Computed values

NaZnSnSb (P2₁2₁2₁), (120) face / r²SCAN / surface energy per unit area 0.45 J m-2